Calculated properties

Au (100) (Fm-3m)/LaP (100) (Fm-3m) interface by r2SCAN+rVV10 (remark: this method failed a lab check: work of separation) => work of separation per unit area 1.76 J m-2
Re(0001) on TiN(001) (rock salt structure) by r2SCAN+rVV10 => interface separation energy 2.77 J m-2, work of adhesion (limited to the metal's work of cohesion) 2.77 J m-2, contact angle (CA) 97.9 degrees, interface distance d_int 2.26 angstrom
HfGeTe4 (010) (Cmc21)/MgSe (100) (Fm-3m) interface by r2SCAN+rVV10 => work of separation per unit area 0.270 J m-2, minimum interfacial distance 3.01 angstrom, interface dipole barrier -0.211 eV
P63mc GaN(10-10) on Pna21 BeSiN2(010) by r2SCAN+rVV10 => work of separation per unit area 2.48 J m-2, minimum interfacial distance 1.81 angstrom, interface dipole barrier -0.486 eV
Ti3SiC2 (0001) (P63/mmc)/V2AlC (0001) (P63/mmc) interface by r2SCAN+rVV10 => work of separation per unit area 4.99 J m-2, minimum interfacial distance 2.47 angstrom, CPD 0.0313 eV
P21/c Ba2TiO4(010) on Imma MgB7(001) by r2SCAN+rVV10 => work of separation per unit area 1.56 J m-2, minimum interfacial distance 1.44 angstrom, interface dipole barrier -2.75 eV
AlSb (110) (F-43m)/RbLaS2 (10-14) (R-3m) interface, fit 2 by r2SCAN+rVV10 => work of separation per unit area 0.505 J m-2, minimum interfacial distance 2.34 angstrom, interface dipole barrier 1.70 eV
ZnS (10-10) (P63mc) [4H polytype]/PbSe (111) (Fm-3m) interface by r2SCAN+rVV10 => work of separation per unit area 0.336 J m-2, minimum interfacial distance 2.42 angstrom, interface dipole barrier 0.869 eV
Pd (110) (Fm-3m)/Nb3B2 (110) (P4/mbm) interface by r2SCAN+rVV10 => work of separation per unit area 4.97 J m-2, minimum interfacial distance 2.53 angstrom, CPD 0.0665 eV
AgAlTe2 (101) (I-42d)/CsHgF3 (100) (Pm-3m) interface, fit 2 by r2SCAN+rVV10 => work of separation per unit area 1.48 J m-2, minimum interfacial distance 1.66 angstrom, interface dipole barrier 0.568 eV
NiTiO3 (0001) (R-3)/Bi2Se3 (0001) (R-3m) interface by r2SCAN+rVV10 => work of separation per unit area 0.549 J m-2, minimum interfacial distance 2.63 angstrom, interface dipole barrier 0.0945 eV
Re (10-11) (P63/mmc)/ZrSiO4 (110) (I41/amd) interface by r2SCAN+rVV10 (remark: this method failed a lab check: work of separation) => work of separation per unit area 1.74 J m-2
Ba2PCl (0001) (R-3m)/Si (100) (Fd-3m) interface, fit 4 by r2SCAN+rVV10 => work of separation per unit area 0.673 J m-2, minimum interfacial distance 2.19 angstrom, interface dipole barrier -1.07 eV
Ir2P (110) (Fm-3m)/PbTiO3 (100) (P4mm) interface, fit 2 by r2SCAN+rVV10 (remark: this method failed a lab check: work of separation) => work of separation per unit area 1.46 J m-2
LuNbO4 (110) (C2/c)/Ge2ON2 (100) (Cmc21) interface by r2SCAN+rVV10 => work of separation per unit area 2.10 J m-2, minimum interfacial distance 1.82 angstrom, interface dipole barrier -4.46 eV
Ba3As2O8 (01-12) (R-3m)/Ge (110) (Fd-3m) interface by r2SCAN+rVV10 => work of separation per unit area 0.742 J m-2, minimum interfacial distance 2.05 angstrom, interface dipole barrier -2.10 eV